Computed values

Formula, Symmetry, System, Method, Result
CdY₃N, #221, -, DFT-r2SCAN, softest optical mode frequency at q = 0 (negative if unstable) 100.3 cm⁻¹
K₃AlP₂, #72, -, PET-OMAD-S (machine-learned potential), softest optical mode frequency at q = 0 (negative if unstable) 65.64 cm⁻¹
ScAlN2, P4/nmm, at 1.5 GPa, PET-OMAD-S (machine-learned potential), softest optical mode frequency at q = 0 (negative if unstable) 177.1 cm⁻¹
IrPt₂, #71, -, DFT-HSE06, softest optical mode frequency at q = 0 (negative if unstable) 108.9 cm⁻¹
ZrNb₂C, #65, -, DFT-PBEsol, softest optical mode frequency at q = 0 (negative if unstable) 125.5 cm⁻¹
Sn₂SiGe₃, #8, -, DFT-PBEsol, softest optical mode frequency at q = 0 (negative if unstable) 58.37 cm⁻¹
ZrSnS₄, #10, -, HSE06+D3(BJ), softest optical mode frequency at q = 0 (negative if unstable) 47.37 cm⁻¹
zirconium monogermanide, #63, biaxially strained by +1.5% in the (001) plane, DFT-r2SCAN, softest optical mode frequency at q = 0 (negative if unstable) 95.80 cm⁻¹
ordered MgS₀.₈Te₀.₂, #119, -, DFT-PBEsol, softest optical mode frequency at q = 0 (negative if unstable) 47.55 cm⁻¹; average electronic part of the relative permittivity 4.541; n∞ (orientational average) 2.131; birefringence (ne − no) -0.004
Cs3RbTe2, P-4m2, +0.75% biaxial strain in the (001) plane, PET-OMat-S (machine-learned potential), softest optical mode frequency at q = 0 (negative if unstable) 33.05 cm⁻¹
CaAuZn₂Si, #107, uniaxial strain ∥ [100]: -2.4%, DFT-PBEsol, softest optical mode frequency at q = 0 (negative if unstable) 87.28 cm⁻¹
Gd2MnCo2, Immm, -, DFT-PBEsol, softest optical mode frequency at q = 0 (negative if unstable) 96.94 cm⁻¹
MnPd₂PtO₆, #65, biaxially strained by +1.5% in the (001) plane, MACE-MPA-0 (machine-learned potential), softest optical mode frequency at q = 0 (negative if unstable) 111.6 cm⁻¹
molybdenum dinitride, #194, under 5 GPa pressure, DFT-r2SCAN, "softest optical mode frequency at q = 0 (negative if unstable) 160.2 cm⁻¹; mean phonon thermal conductivity κph at a temperature of 300 K 131.3 W m-1 K-1; phonon thermal conductivity perpendicular to the c-axis at room temperature 125.3 W m-1 K-1; c-axis component of the lattice thermal conductivity tensor at room temperature 143.5 W m-1 K-1; κl,avg (300 K, no isotope scattering) 189.0 W m-1 K-1"
Sb2Se2Te, R-3m, -1% uniaxial strain along [11-20], DFT (LDA), softest optical mode frequency at q = 0 (negative if unstable) 59.97 cm⁻¹
Rb3RhH6, Fm-3m, -, DFT-PBEsol, softest optical mode frequency at q = 0 (negative if unstable) 77.00 cm⁻¹; average electronic part of the relative permittivity 3.558; n∞ (orientational average) 1.886; birefringence (ne − no) 0.000